We ran DFT (r2SCAN) on an O vacancy holding two H (charge +1; as two H on metals; the missing O was bonded to 2 In and 2 Zn; nearest metals In at 2.0 Å, In at 2.2 Å, Zn at 2.2 Å, Zn at 2.3 Å and Ga at 3.4 Å) in low-density a-InGaZnO4 (ρ = 5.24 g/cm³) (remark: not checked against measurements; a learned potential made the glass; this form is never the stable one in HSE06) and found that its standard deviation of the full EPR spectrum due to In, Ga and H hyperfine splittings is 13.9 mT, its overall ESR hyperfine broadening from In, Ga and H nuclei (standard deviation σ, single dominant nucleus excluded) is 8.3 mT and its spin-density participation ratio normalised to a cell of about 170 atoms is 0.058.